compound; case; functional; remark; result
amorphous SiO2 with 4.1 OH/nm²; band of the symmetric C-H stretch of CH3 bonded to O (one mode per cell) at the reacting site after the step O-H* + SiMe3(OMe) → O-SiMe2(OMe)* + CH4, 1.5 nm² cell; GGA-PBEsol; "not checked against measurements; one small patch, and a learned potential made the glass; the product may have lower forms"; infrared intensity (per cell, field normal to the surface) 6.5 km/mol
clean Si(001)-2×1; band of the antisymmetric Ge-H stretch of GeH2 bonded to Ge (one mode per cell) at the reacting site after the step Ge2H6(g) → Ge2H5* + H* (at neighbouring atoms of two dimers in one row (bare Si and bare Ge)), 2.4 nm² cell; r2SCAN+rVV10; "not checked against measurements; the product may have lower forms"; infrared intensity (per cell, field normal to the surface) 0.4 km/mol
β-Si3N4(0001) with 6.0 NH2 and 6.0 NH per nm²; "band of the rock of CH2 bonded to C and Si (mixed with the rock of CH2 bonded to two C; one mode per cell) at the reacting site after the step N-H* + Si(nPr)(OMe)3 → N-Si(nPr)(OMe)2* + MeOH, 1.5 nm² cell"; GGA-PBEsol; "not checked against measurements; the product may have lower forms; rough, from few k-points"; infrared intensity (per cell, summed over both in-plane directions) 40 km/mol